Simulation summary

Sn2C5Si (Pmm2) by OFR2 -> V/N 12.8 Å³/atom
Mo₄SSe₃Te₄ (Cm) by DFT-LDA (remark: doubtful: it includes the strain energy of another functional's geometry) -> formation enthalpy -0.53 eV atom⁻¹
Ca₂OsBiO₆ (R3̄), (0001)-plane biaxial strain: -3% by LMBJ -> magnetic moment per atom 0.30 μ_B/atom
Cr6AgSe8 (R-3) by hybrid DFT (HSE06) -> V/N 18.3 Å³/atom
Fe₅CoRh₂ (I4/mmm), (001)-plane biaxial strain: -0.75% by hybrid DFT (HSE06) -> calculated energy band gap 0.00 eV
Ba2ZnF6 (I4/mmm), -2% biaxial strain in the (110) plane by DD-RSH-CAM -> calculated energy band gap 10.85 eV
Al₃Ga₃S₆TeSe₂ (Cm), (001)-plane biaxial strain: +1% by r2SCANh -> calculated energy band gap 1.63 eV
CuPb₅ (P4/mmm) by hybrid DFT (HSE06) -> calculated energy band gap 0.00 eV
CH7B3O (P-1) by DD-r2SCANH -> calculated smallest valence-to-conduction band gap at the same k-point 8.111 eV
WRh2Al (P4/mmm), +2% biaxial strain in the (100) plane by DFT-LDA -> V/N 13.9 Å³/atom
Cu₂Sn₂PBi₃ (C2) by DFT (r2SCAN) -> calculated energy band gap 0.00 eV
GeF₄ (C2/c) by DFT-LDA (remark: doubtful) -> reciprocal of the direction-averaged inverse hole effective mass 4.218 m₀